Q: What does r²SCAN give for ScInO3 in R-3?
A: The gap slope with pressure is 35.6 meV/GPa, the calculated gap slope with log volume is -6.44 eV, the calculated least direct gap slope with log volume is -6.82 eV and the hydrostatic bulk modulus is 181 GPa.

Task: estimate the r2SCAN+rVV10 result for Cs3Ce3SnS8 in R-3m.
Answer: nearest neighbours (Sn–S) 2.69 Å, nearest neighbours (Ce–S) 2.82 Å and nearest neighbours (Cs–S) 3.49 Å

Task: estimate the r²SCAN result for ScZnIn in P63mc.
Answer: electrons per atom (filled shells, In 5p) 3.1 and band centre from the Fermi level (filled shells, In 5p) -2.46 eV

Task: estimate the r²SCAN result for ScCoGa2 in Cmcm.
Answer: interband ε2 (3 eV) 13 and interband ε2 (5 eV) 10

Q: What does r²SCAN give for ScCoCuIn in F-43m?
A: The mean Bader basin volume (Sc) is 10.8 Å³, the mean Bader basin volume (Co) is 16.8 Å³, the mean Bader basin volume (Cu) is 16.6 Å³ and the mean Bader basin volume (In) is 19.7 Å³.

Task: estimate the r2SCAN+rVV10 result for Rb6HgSe4 in P63mc.
Answer: shear modulus 8.4 GPa, Young's modulus 22.0 GPa, Poisson ratio 0.31, density 4.23 g/cm³, hydrostatic bulk modulus 18.5 GPa and universal anisotropy index 0.56
In experiments on it, the density is 4.19 g/cm³ (hexagonal, directly measured density).

Q: What does r²SCAN give for CaSc2MgZn4 in R-3m?
A: The nearest neighbours (Mg–Zn) is 2.81 Å, the nearest neighbours (Sc–Zn) is 2.85 Å and the nearest neighbours (Ca–Zn) is 2.97 Å.

Task: estimate the r²SCAN result for MoCr2Ga in Ama2.
Answer: elastic constant (C11) 305 GPa, elastic constant (C12) 50.3 GPa, elastic constant (C13) 49.5 GPa, elastic constant (C22) 270 GPa, elastic constant (C23) 80.1 GPa and elastic constant (C33) 246 GPa

Task: estimate the r²SCAN result for MgCdPdF6 in P-31c.
Answer: volume 13.2 Å³/atom

Q: What does r²SCAN give for indium sulphide (In2S3) in R-3c?
A: The elastic constant (C11) is 132 GPa, the elastic constant (C12) is 74.1 GPa, the elastic constant (C13) is 54.7 GPa, the elastic constant (C33) is 121 GPa, the elastic constant (C44) is 22.5 GPa and the elastic constant (C14) is 1.2 GPa.

Task: estimate the r²SCAN result for PdAu2Ga4 in C2/m.
Answer: field gradient Vzz (Pd) -6.08 ×10²¹ V/m², field gradient's asymmetry (Pd) 0.83, quadrupole coupling size (Pd) 97.0 MHz and highest NQR line (Pd) 26.4 MHz

Task: estimate the r²SCAN result for Hf3V4P4 in Immm.
Answer: states at the Fermi level 0.59 per eV per atom